Q: What does G0W0@ωB97X-D3(BJ)//ωB97X-D3(BJ) give for gaseous SiHMeCl (name: chlorohydrido(methyl)silicon) (remark: not checked against measurements)?
A: The binding energy of occupied level 1 counted down from the HOMO, degenerate levels counted once is 8.6 eV, the binding energy of occupied level 2 counted down from the HOMO, degenerate levels counted once is 11.5 eV, the binding energy of occupied level 3 counted down from the HOMO, degenerate levels counted once is 12.1 eV, the binding energy of occupied level 4 counted down from the HOMO, degenerate levels counted once is 12.4 eV, the binding energy of occupied level 5 counted down from the HOMO, degenerate levels counted once is 13.0 eV and the binding energy of occupied level 6 counted down from the HOMO, degenerate levels counted once is 13.3 eV.

Q: What does r²SCAN+rVV10 give for initially clean monoclinic WO3(001) with 2.8 HBr per nm² adsorbed (1.08 nm² surface cell)?
A: The HOMO level of the slab's upper half relative to vacuum is -7.35 eV and the conduction band edge of the slab's upper half on the absolute (vacuum) scale is -6.35 eV.

Q: What does r²SCAN give for the Ca_Ga–Mn_Ga center in wurtzite GaN (spin state with total moment 2 μB for defect charge +1 and 3 μB for defect charge 0) (remark: such barriers missed their lab check, and real ones can be far lower)?
A: The electron capture barrier from Marcus theory (initial charge state +1) is 0.38 eV and the Marcus barrier for hole capture in charge state 0 is 0.01 eV.

Task: estimate the r²SCAN + harmonic transition-state theory result for He migration by the interstitial mechanism in AuAl2 (space group Fm-3m) (on the way He takes a site of Al and pushes that atom out, under 1 bar of He, as if the solution stayed dilute and no compound formed) (remark: not checked against measurements).
Answer: log10 P (permeability in atoms/m/s, T = 100 °C) -29.7, log10 P (permeability in atoms/m/s, T = 400 °C) -8.9 and log10 P (permeability in atoms/m/s, T = 800 °C) 0.7

Task: estimate the r²SCAN+rVV10 result for the band of the bend of OH bonded to Si (mixed with the motion of the slab's own bonds; the lower in wavenumber of 2 such; one mode per cell) at the reacting site after the step Mo(CO)6 → Mo(CO)5* + CO on hydroxylated α-cristobalite SiO2(101) (single silanols, 4.9 OH/nm²) (cell area 1.6 nm²) (remark: not checked against measurements; the product may have lower forms; less sure, as it couples to atoms that were held).
Answer: out-of-plane IR intensity per cell 38 km/mol

Task: estimate the r²SCAN result for W on the Si sublattice at the (113) twin in C54 TiSi2 (1.4 solute atoms per nm², with a the shortest axis and c the longest).
Answer: minimum W-Si distance 2.62 Å, minimum W-Ti distance 2.67 Å, tungsten solute charge by Bader partitioning -0.01 e and normal expansion relative to the clean grain boundary 0.05 Å

Task: estimate the r²SCAN result for Sb-site-doped AlSb (F-43m) with 2.7×10²⁰ Ge atoms per cm³ (1.56% of that sublattice) (regular array of uncharged dopant atoms, r2SCAN+rVV10-optimized cell of the undoped host, spin-orbit effects omitted) (remark: not checked against measurements).
Answer: VBM position above E_F in the charged, jellium-compensated undoped cell with the same hole count 0.110 eV

Q: What does optB88-vdW//rev-vdW-DF2 give for CH3 adsorbed on Rh(211) precovered with 2.8 CH2CHCH2 per nm² (1.07 nm² cell) (remark: the same calculation in rev-vdW-DF2 missed its lab check on clean surfaces)?
A: The adsorption energy (negative values indicate binding) is -1.95 eV and the E_ads − E_ads(clean surface), positive if weaker is 0.39 eV.

Q: What does LAK + Landauer transport give for the W2N (fcc metal with ordered N in half of its octahedral holes)(001) / hcp Ru(0001) junction (listed from the bottom up, matched at 5:15 surface cells, strained by up to 1.8%, each crystal's close-packed rows turned from the last one's by 4°) (remark: the same calculation in r2SCAN missed its lab check on sharp joins of pure metals; an idealized interface; may not be converged)?
A: The resistance-area product is 1.81 fΩ m², the average electron backscattering probability at the interface for incidence from the lower W2N is 49.2 %, the mean electron reflection probability for incidence from the upper Ru is 79.2 % and the G/A (Landauer) is 0.3550 ×10¹⁵ S/m².

Task: estimate the LDA result for monoclinic (P21/c) ZrO2 with Al on 6.25% of the cation sites and compensating vacancies on 1.56% of the O sites, with the dopants filling adjacent cation planes in turn, normal to the polar phase's c axis (stress-free, Zr30Al2O63 cell) (remark: not checked against measurements).
Answer: shortest lattice parameter of the pseudocubic cell 5.074 Å, pseudocubic lattice parameter b_pc, with a_pc ≤ b_pc ≤ c_pc 5.146 Å and max(a_pc, b_pc, c_pc) 5.240 Å

Task: estimate the r²SCAN molecular dynamics result for the recoil ejection of Cl from the surface of initially bare amorphous HfO2, with O replaced by 2 Cl at 0.8 per nm² (7.342 eV Cl recoil perpendicular to and away from the surface, site 0.44 Å below the outermost atom, 2 Cl–Hf surface bonds, cell area 1.19 nm², 0 K, one run) (remark: the fragment may still share charge with the slab where its flight was stopped; a learned potential made the glass).
Answer: normal component of the Cl kinetic energy after 74.79 fs 2.23 eV and normal component of the Cl kinetic energy after 89.89 fs 1.98 eV

Q: What does r²SCAN give for an O atom (bonded to 1 In and 2 Ga; 2.82 Å from the defect) at interstitial H (charge -1; as H on metal; nearest metals Ga at 1.6 Å, In at 2.5 Å, Ga at 2.7 Å, Ga at 2.8 Å and In at 3.5 Å) in a-In-Ga-O (cation ratio In:Ga = 1:2) (remark: not checked against measurements; a learned potential made the glass; usually not the lowest form at this charge; includes a lasting rearrangement of the glass; without the cell's charged background, about 0.2 eV higher per unit of positive charge; with the core hole its sign may differ)?
A: The ΔE_B(O 1s, initial state) with respect to the pristine-film O average is -0.35 eV and the O 1s BE shift (initial state only, same atom, defective minus pristine) is -0.04 eV.

Q: What does HISS give for V_Ga near the interface of Al2SiO5 with the (0001) face of GaN (d = 6.1 Å from interface 1 into GaN, (0001) Ga-face of GaN abutting Al2SiO5, NN: 4 N) (remark: one site in one model; the defect moves or rebonds away from this site; not converged with the cell's size; a broken-symmetry spin state; the same calculation in HSE06 missed its lab check)?
A: The effective correlation energy U for defect charge q = +2 is 0.40 eV.

Task: estimate the r²SCAN + Landauer transport result for the tantalum-containing Σ = 3 (111)[1-10] symmetrical tilt (coherent twin) boundary in face-centred cubic Ir (sitting substitutionally on Ir positions, solute excess counted as 3.12 solute atoms per nm²) (remark: this method missed its lab check on pure metals' clean boundaries; may not be converged).
Answer: increase in resistance-area product over the clean boundary 0.214 fΩ m², resistance-area product 0.311 fΩ m², mean probability of electron backscattering at the interface 37.0 % and G/A (Landauer) 1.189 ×10¹⁵ S/m²

Task: estimate the r²SCAN on HSE06 geometries result for the B_Al–Be_Al center in wurtzite AlN (space group P63mc, hexagonal) (charge 0, spin 1/2, about C1 symmetry, nucleus: Al with 4 N at 1.86 to 1.96 Å, 1.96 Å from the atom with the most spin).
Answer: e²qQ/h of ²⁷Al 6.50 MHz and N↑ − N↓ in the atom's Voronoi cell -0.001 electrons

Task: estimate the r²SCAN result for CoSi (space group P213, cubic) (B20 structure, relaxed tension in the [110] direction).
Answer: elastic strain energy per atom under a tensile strain of 1% 1.0 meV atom⁻¹, elastic strain energy per atom under a tensile strain of 2.5% 6.3 meV atom⁻¹, elastic strain energy per atom under a tensile strain of 5% 24.1 meV atom⁻¹, elastic strain energy per atom under a tensile strain of 7.5% 51.1 meV atom⁻¹, elastic strain energy per atom under a tensile strain of 10% 85.2 meV atom⁻¹ and elastic strain energy per atom under a tensile strain of 12.5% 124.2 meV atom⁻¹

Q: What does r²SCAN+rVV10 give for calcium and titanium co-doped GaN, hexagonal BN-like polymorph with planarity enforced, 16.7% and 16.7% of cation sites respectively (Ga32Ca8Ti8N48 SQS supercell, one configuration, coherent with wurtzite (0001) at +2% biaxial strain) (remark: not checked against measurements)?
A: The lattice constant a is 3.366 Å and the c-axis length is 4.753 Å.

Task: estimate the PBEsol on r²SCAN geometries result for a Bi_Mo center in MoC (space group P-6m2, hexagonal) (remark: not checked against measurements).
Answer: heat of solution of bismuth (references: bulk Bi and bulk Mo) 7.55 eV

Task: estimate the r²SCAN result for the Hf_Al–Y_Al center in α-Al2O3 (ground-state configuration in each charge state) (remark: the supercell may bias an open shell's anisotropy; not checked against measurements).
Answer: slope of the defect formation energy versus biaxial strain in the (001) plane (tensile positive) for charge state 0 -796 meV/% and strain derivative of the defect formation energy under uniaxial tension along [100], charge state 0 -281 meV/%

Q: What does PBE0-D3(BJ)//ωB97X-D3(BJ) give for the gas-phase ligand exchange Mo(N(CH3)2)4 + AlCl3 → Mo(N(CH3)2)3Cl + Al(N(CH3)2)Cl2 (remark: not checked against measurements)?
A: The enthalpy change of the reaction at 298 K is -13.5 kJ/mol.

Q: What does PBEsol with a finer k-mesh on r²SCAN+rVV10 geometries give for a shorted capacitor of polar (Pca21) Hf0.5Zr0.5O2 (111) between Pt(111) electrodes (6 cation planes thick, ordered alloy, fcc Pt strained to fit the film, abrupt single-domain model, polarization counted from cubic fluorite, with Y in place of all the outermost cations and 1/2 O removed for each outermost cation at its top interface, polarized toward the top interface) (remark: the same calculation in HSE06 missed its lab check; an electrode reconstructed)?
A: The electron SBH at the interface on the tail side of the polarization vector is 2.09 eV, the electron Schottky barrier height with polarization pointing toward the interface is 2.41 eV, the p-type SBH (polarization away from the interface) is 1.87 eV and the Schottky barrier for holes Φ_Bp (P toward the contact) is 1.55 eV.

Task: estimate the PBE0-D3(BJ)/SMD//B3LYP-D4 result for the cleavage of the Si–Si bond in the Si cluster model SiH(SiH3)2-SiH3 by aqueous OH⁻ (with 6 extra explicit water molecules and 1 M etchant, via an associative route) (remark: this method missed its lab check).
Answer: Gibbs free energy barrier at 25 °C (largest rise from the reactants or any preceding minimum) 64.3 kJ/mol and log10 of the Eyring rate constant per bond (s⁻¹) at 25 °C and 1 M etchant 1.5

Q: What does ωB97M-V//ωB97X-D3(BJ) give for the gas-phase ligand exchange Pt(CH3)3Cp + AlCl3 → Pt(CH3)2CpCl + Al(CH3)Cl2?
A: The quantum tunnelling correction factor at 100 °C from the Eckart model for the highest transition state is 1, the quantum tunnelling correction factor at 200 °C from the Eckart model for the highest transition state is 1, the quantum tunnelling correction factor at 300 °C from the Eckart model for the highest transition state is 1 and the quantum tunnelling correction factor at 400 °C from the Eckart model for the highest transition state is 1.

Q: What does PBEsol on HSE06 geometries give for the Ta_Zr–H_i center in baddeleyite (ZrO2) (charge -1, spin 1/2, about C1 symmetry, nucleus: Zr with 7 O at 2.07 to 2.26 Å, 3.53 Å from the atom with the most spin) (remark: not checked against measurements)?
A: The ⁹¹Zr nuclear quadrupole coupling constant (NQCC) is -19.8 MHz.

Q: What does HSE06 give for the F_O–Zr_Y center in cubic Y2O3 (space group Ia-3, cubic) (charge -1, spin 1/2, on the Y site with 6 O at a mean 2.28 Å, about C1 symmetry, nucleus: O with 4 Y at 2.22 to 2.30 Å, 4.07 Å from the atom with the most spin)?
A: The ¹⁷O HFC principal value A_ii (lowest in magnitude) is -13.2 MHz, the ¹⁷O principal hyperfine coupling constant (middle by magnitude) is -13.8 MHz, the principal component of A(¹⁷O) with the largest absolute value is -24.7 MHz and the core correction A_1c to the ¹⁷O Fermi-contact hyperfine coupling is 2.34 MHz.

Task: estimate the r²SCAN result for cleavage along the (10-11) plane of ZrB2 (space group P6/mmm, hexagonal) (isotypic with AlB2, fracture between layers 1.45 Å apart, B exposed on both fracture faces).
Answer: unrelaxed separation energy at an opening displacement of 0.15 Å 0.222 J/m², unrelaxed separation energy at an opening displacement of 0.3 Å 0.747 J/m², unrelaxed separation energy at an opening displacement of 0.45 Å 1.420 J/m², unrelaxed separation energy at an opening displacement of 0.53 Å 1.812 J/m², unrelaxed separation energy at an opening displacement of 0.6 Å 2.147 J/m² and unrelaxed separation energy at an opening displacement of 0.8 Å 3.066 J/m²

Task: estimate the rev-vdW-DF2 result for the reaction SiHCl3* → SiHCl2* + Cl* on Si-terminated PtSi(011) (axes b < a < c) precovered with 3.8 CH2CHCH2 per nm² (surface cell area 1.58 nm²) (remark: the barrier may be too high, as the path starts above the reactants' lowest state; the layer rearranges into a higher form than its reference, and a lower one may exist; DFT didn't follow the whole path).
Answer: stretched Si-Cl bond length in the TS geometry (bond breaking) 2.15 Å, magnitude of the imaginary vibrational wavenumber at the saddle point, slab kept rigid 95 cm^-1, transition-state net Bader charge of the adsorbate -0.35 e and ΔZPE‡ (forward) -0.03 eV

Q: What does G0W0@ωB97X-D3(BJ)//ωB97X-D3(BJ) give for gaseous W(N2) (name: (dinitrogen)tungsten) (remark: not checked against measurements; a ground state's spin is unsure)?
A: The binding energy of occupied level 7 counted down from the HOMO, degenerate levels counted once is 16.8 eV, the binding energy of occupied level 8 counted down from the HOMO, degenerate levels counted once is 20.5 eV, the binding energy of occupied level 9 counted down from the HOMO, degenerate levels counted once is 20.9 eV and the binding energy of occupied level 10 counted down from the HOMO, degenerate levels counted once is 34.8 eV.

Q: What does optB88-vdW//rev-vdW-DF2 give for W(CH3)6* splitting into W(CH3)5* and CH3* on the (112) facet of tetragonal WSi2, Si-terminated, with 3.2 N(CH3)2 per nm² preadsorbed (surface cell area 1.24 nm²) (remark: the same calculation in rev-vdW-DF2 missed its lab check on clean surfaces' barriers)?
A: The barrier height from the adsorbed reactant to the transition state is 0.41 eV, the E_a,app (from the gas-phase reactant) is -0.42 eV and the TS energy shift, covered minus clean surface, gas-referenced is 0.14 eV.

Task: estimate the r²SCAN result for an O atom (bonded to 3 In and 1 Zn; 3.05 Å from the defect) at an O vacancy holding two H (charge 0; as two H on metals; the missing O was bonded to 2 In and 2 Zn; nearest metals In at 2.1 Å, Zn at 2.2 Å, Zn at 2.4 Å, In at 2.8 Å and Zn at 3.0 Å) in a-In-Zn-O (cation ratio In:Zn = 1:2) (remark: not checked against measurements; a learned potential made the glass; includes a lasting rearrangement of the glass; with the core hole its sign may differ).
Answer: ΔE_B(O 1s, initial state) with respect to the pristine-film O average 0.05 eV and O 1s BE shift (initial state only, same atom, defective minus pristine) 0.24 eV

Q: What does HSE06 (relaxed in HSE06) + transition-state theory with r²SCAN prefactors give for hydrogen interstitial (H_i) in a-In-Ga-Zn-O with In:Ga:Zn = 1:1:2 (simulation cell of 162 atoms, sample ID 4) (remark: a learned potential made the glass; the activation energy is too high, to judge by measurements)?
A: The base-10 logarithm of the defect diffusivity in cm²/s at 100 °C in the +1 charge state is -20.8, the base-10 logarithm of the defect diffusivity in cm²/s at 200 °C in the +1 charge state is -16.8, the base-10 logarithm of the defect diffusivity in cm²/s at 300 °C in the +1 charge state is -14.1 and the base-10 logarithm of the defect diffusivity in cm²/s at 400 °C in the +1 charge state is -12.3.

Q: What does HISS give for substitutional titanium (Ti_Al) near the interface in an amorphous Al2O3-on-InGa3Zn2O8 stack, both layers amorphous (at a depth of 0.0 Å in amorphous InGa3Zn2O8 from interface 1, 5-fold coordinated by O) (remark: one site in one model; shallow levels aren't counted)?
A: The Fermi-level-independent charge state in the band gap of amorphous InGa3Zn2O8 is 1 e.